Calculated properties

RPBE on rescaled r2SCAN geometries gives cleavage fracture on a (10-10) plane decorated with Cr_Ta substitutional defects in TaN (P-6m2) (WC-type structure, 2.95 Cr per nm² or 1 per 4 primitive cells of the plane, neutral cell, cut between atomic planes 1.70 Å apart, with N outermost on one side and Ta on the other) (remark: not checked against measurements; may be of another magnetic state; the clean faces are a reconstruction, which may need heat to form) a change in the relaxed work of separation per Cr atom (its segregation energy from the crystal to the new surface, negative if it embrittles) of -0.17 eV, a relative change in the relaxed work of separation (from the pure crystal's) of -2.7 % and a relaxed work of separation (both faces together) of 2.84 J/m².